DFT results

formula  case  theory  remark  result
O atom at the coherent Rh/Ru interface with Rh(111) ∥ Ru(0001)  interfacial solute density of one atom per 0.75 nm², 1:1 surface cells in coincidence at 0°, ruthenium layer strained by -0.6% and -0.6%  PBEsol  not checked against measurements; an idealized interface, with no sites tried inside the Ru  E_seg at the most stable segregation site, relative to an interstitial site in bulk Rh (negative if bound) -0.20 eV
N at the coincidence interface of Rh(111) with N-terminated wurtzite AlN(000-1)  substituting at the Rh site of greatest compression, areal density one solute per 0.75 nm², 4:3 cell matching, rotation angle 30°, AlN in-plane strains of -0.1% and -0.1%  r²SCAN  not checked against measurements; an idealized interface, with no sites tried inside the AlN; the solute relaxes over 1 Å off that site  segregation energy with respect to the interstitial solute in bulk Rh (negative if bound) 0.03 eV
O at the Rh(111)/TiN(111) coincidence interface with N-terminated TiN  areal solute density 1/1.00 nm⁻², commensurate 16:13 surface cells, θ = 13.9°, ε(TiN) = -0.4%, -0.4%  PBEsol  not checked against measurements; an idealized interface, with no sites tried inside the TiN  E_seg at the most stable segregation site, relative to an interstitial site in bulk Rh (negative if bound) -1.27 eV
H solute at the Σ3 (111)[1-10] STGB in fcc Rh  preferred interstitial site, areal solute density 1/0.75 nm⁻²  r²SCAN  this method missed its lab check  segregation energy with respect to the interstitial solute in bulk Rh (negative if bound) 0.00 eV
hydrogen at the coincidence-lattice interface of rhodium (111) with the nitrogen-terminated (0001) face of WC-type TaN  areal solute density 1/1.00 nm⁻², commensurate 16:13 surface cells, θ = 13.9°, ε(TaN) = 1.5%, 1.5%  r²SCAN  not checked against measurements; an idealized interface, with no sites tried inside the TaN  E_seg at the most stable segregation site, relative to an interstitial site in bulk Rh (negative if bound) -0.19 eV
B at the coincidence interface of Rh(111) with two sheets of graphene  interfacial area of 0.81 nm² per solute, 13:16 surface-cell matching, rotated 13.9°, strains of -1.6% and -1.6% applied to the graphene  RPBE+D4  not checked against measurements; an idealized interface, with no sites tried inside the graphene  E_seg at the most stable segregation site, relative to an interstitial site in bulk Rh (negative if bound) -0.75 eV
nitrogen at the coincidence-lattice interface of rhodium (111) with the oxygen-terminated (0001) face of α-quartz SiO₂  areal solute density 1/0.81 nm⁻², commensurate 13:4 surface cells, θ = 13.9°, ε(SiO₂) = -1.5%, -1.5%  RPBE  not checked against measurements; an idealized interface, with no sites tried inside the SiO2  E_seg at the most stable segregation site, relative to an interstitial site in bulk Rh (negative if bound) -0.92 eV
nitrogen at the coincidence-lattice interface of rhodium (111) with the (0001) face of β-phase Si₃N₄  most stable interstitial site, one solute atom per 1.56 nm², matched at 25:3 surface cells, rotated by 30°, Si₃N₄ strained by 2% and 2%  r²SCAN  not checked against measurements; an idealized interface, with no sites tried inside the Si3N4  segregation energy with respect to the interstitial solute in bulk Rh (negative if bound) -1.44 eV